{"formula": "TiCr2", "sg": "Fd-3m", "case": "Fe substituting for Ti, 1 in 8", "xc": "PBEsol", "density of states within about 0.4 eV of the Fermi level [states/eV per atom]": 0.804, "spin polarisation near the Fermi level [%]": 13.00, "net spin moment of the cell [μB]": 2.867, "largest spin moment on one atom [μB]": 2.214}
{"formula": "tetragonal ordered W0.5Mo2.5Al", "sg": "P-4m2", "case": "neutral W-site vacancy, 32 atoms per supercell", "xc": "rVV10", "density of states within about 0.4 eV of the Fermi level [states/eV per atom]": 0.554}
{"formula": "trigonal C5Si4W", "sg": "P3m1", "case": "substitutional Ge on the Si site (site 2 of 4), on 1 of 16 sublattice sites", "xc": "PBEsol", "density of states within about 0.4 eV of the Fermi level [states/eV per atom]": 0.202}
{"formula": "Zr4AlAs", "sg": "P4/mcc", "case": "neutral As vacancy, 24-atom cell", "xc": "LDA", "density of states within about 0.4 eV of the Fermi level [states/eV per atom]": 0.870}
{"formula": "tetragonal Pd5Si2Y2", "sg": "P4/mmm", "case": "substitutional Ge on the Si site, on 1 of 8 sublattice sites", "xc": "PBEsol", "density of states within about 0.4 eV of the Fermi level [states/eV per atom]": 0.349}
{"formula": "hexagonal Co2FeGa3Zr3", "sg": "P-62m", "xc": "PBEsol", "density of states within about 0.4 eV of the Fermi level [states/eV per atom]": 0.790, "spin polarisation near the Fermi level [%]": -3.83, "largest spin moment on one atom [μB]": 0.716, "energy of mixing from ZrCoGa and ZrFeGa in the P-62m structure [meV/atom]": 2.976}
{"formula": "tetragonal Ag3GaMg4", "sg": "P4/mmm", "xc": "PBEsol", "density of states within about 0.4 eV of the Fermi level [states/eV per atom]": 0.299}
{"formula": "tetragonal CoFe2Ga", "sg": "P4/mmm", "case": "substitutional Si on the Ga site, on 1 of 8 sublattice sites", "xc": "r2SCAN", "density of states within about 0.4 eV of the Fermi level [states/eV per atom]": 0.536, "spin polarisation near the Fermi level [%]": -33.17, "net spin moment of the cell [μB]": 55.24, "largest spin moment on one atom [μB]": 2.800}
{"formula": "trigonal Al2C4W3Zr3", "sg": "P-3m1", "case": "neutral Al-site vacancy, 48 atoms per supercell", "xc": "r2SCAN+rVV10", "density of states within about 0.4 eV of the Fermi level [states/eV per atom]": 0.377}
{"formula": "Ba2SrCa", "sg": "P4mm", "case": "Cs substituting for Ba (next to 8 Ba, 4 Ca and 2 Sr), 1 in 16", "xc": "r2SCAN+SOC", "density of states within about 0.4 eV of the Fermi level [states/eV per atom]": 1.339}
{"formula": "tetragonal Al3B2Fe5", "sg": "P4/mbm", "case": "neutral Al-site vacancy (15-fold site), 40 atoms per supercell", "xc": "r2SCAN", "density of states within about 0.4 eV of the Fermi level [states/eV per atom]": 0.604, "spin polarisation near the Fermi level [%]": -27.87, "largest spin moment on one atom [μB]": 1.978}
{"formula": "hexagonal Sc5Si3", "sg": "P6_3/mcm", "case": "substitutional In on the Sc site (8-fold site), on 1 of 30 sublattice sites", "xc": "r2SCAN+SOC", "density of states within about 0.4 eV of the Fermi level [states/eV per atom]": 0.603}